Calculated properties

Crystal & Symmetry & Functional & Single-crystal elastic constant C44 [GPa] & Single-crystal elastic constant C55 [GPa] & Single-crystal elastic constant C66 [GPa] & Single-crystal elastic constant C15 [GPa] & Single-crystal elastic constant C25 [GPa] & Single-crystal elastic constant C35 [GPa] \\
\hline
monoclinic U$_2$Mo$_3$Si$_4$ & P2$_1$/c & DFT-r2SCAN & 90.8 & 96.9 & 117 & -17.1 & -3.4 & 13.7 \\